DFT results

Task: estimate the r²SCAN result for w-ZnO with a 180° domain wall on (11-20) (the armchair inversion boundary, at +1% biaxial strain across the polar axis) (remark: not checked against measurements).
Answer: wall energy 179.1 mJ/m², barrier for the whole wall to move one step 114.9 mJ/m² and change in polarization across the wall 160.7 μC/cm²

Q: What does LDA on r2SCAN+rVV10 geometries give for the 180° DW on (010) in o-Hf0.5Zr0.5O2 (Pca21) (with the tetragonal pattern reversed and the polar layers in register, which is locally Pbca, cations ordered in planes that alternate along c) (remark: not checked against measurements)?
A: The wall energy is -33 mJ/m² and the barrier for the whole wall to move one step (with oxygen crossing the cation plane) is 222.2 mJ/m².

Q: What does PBEsol give for the 180° DW on (010) in o-ZrO2 (Pca21) (with the tetragonal pattern kept and the polar layers in register, at +1% biaxial strain across the polar axis) (remark: not checked against measurements)?
A: The wall energy is 281.5 mJ/m², the barrier for the whole wall to move one step (with oxygen staying in its cation tetrahedron) is 16.6 mJ/m² and the change in polarization across the wall (with oxygen staying in its cation tetrahedron) is 101.5 μC/cm².

Q: What does PBEsol give for the 180° DW on (010) in o-HfO2 (Pca21) (with the tetragonal pattern reversed and the polar layers in register, which is locally Pbca, at -1% biaxial strain across the polar axis) (remark: not checked against measurements; a lower form on the path isn't counted)?
A: The wall energy is -49.7 mJ/m² and the barrier for the whole wall to move one step (with oxygen crossing the cation plane) is 222.7 mJ/m².

Q: What does r2SCAN+rVV10 give for the 180° domain wall on (11-20) in wurtzite ZnS (the armchair inversion boundary, at +4% biaxial strain across the polar axis) (remark: not checked against measurements)?
A: The wall energy is 139.4 mJ/m², the barrier for the whole wall to move one step is 105.8 mJ/m², the field that removes the barrier for the whole wall to move at 0 K is 19 MV/cm and the change in polarization across the wall is 116.5 μC/cm².

Q: What does PBEsol give for the 180° domain wall on (10-10) in wurtzite GaN (the zigzag inversion boundary IDB*, at +2% biaxial strain across the polar axis) (remark: not checked against measurements)?
A: The wall energy is 282.4 mJ/m², the barrier for the whole wall to move one step is 455.3 mJ/m² and the change in polarization across the wall is 253.0 μC/cm².

Q: What does r²SCAN give for w-BN with a 180° domain wall on (11-20) (the armchair inversion boundary, at +4% biaxial strain across the polar axis) (remark: not checked against measurements)?
A: The wall energy is 766.8 mJ/m², the barrier for the whole wall to move one step is 931.3 mJ/m² and the change in polarization across the wall is 402.9 μC/cm².

Q: What does HSE06 on r2SCAN+rVV10 geometries give for w-CuI with a 180° domain wall on (21-30) (an IDB* with a kink every 2½ cells, whose step moves those kinks, at +3% biaxial strain across the polar axis) (remark: not checked against measurements)?
A: The wall energy is 79.1 mJ/m² and the barrier for the whole wall to move one step is 14.9 mJ/m².

Q: What does PBEsol give for the 180° domain wall on (100) in tetragonal BaTiO3 (at -3% biaxial strain across the polar axis) (remark: not checked against measurements)?
A: The wall energy is 35.4 mJ/m², the barrier for the whole wall to move one step is 164.9 mJ/m² and the change in polarization across the wall is 110.7 μC/cm².

Task: estimate the LDA on r2SCAN+rVV10 geometries result for w-Al0.750Gd0.250N with a 180° domain wall on (11-20) (the armchair inversion boundary, one random arrangement of 240 sites) (remark: not checked against measurements).
Answer: wall energy 235 mJ/m² and mean barrier for the wall to move one step, held flat 176 mJ/m²

Task: estimate the HSE06 on r2SCAN+rVV10 geometries result for w-Zn0.750Mg0.250O with a 180° domain wall on (11-20) (the armchair inversion boundary, one random arrangement of 240 sites) (remark: not checked against measurements).
Answer: wall energy 156 mJ/m² and mean barrier for the wall to move one step, held flat 119 mJ/m²

Task: estimate the LDA on r2SCAN+rVV10 geometries result for w-AlN with a 180° domain wall on (21-30) (an IDB* with a kink every 2½ cells, whose step moves those kinks) (remark: not checked against measurements).
Answer: wall energy 302.8 mJ/m² and barrier for the whole wall to move one step 193.2 mJ/m²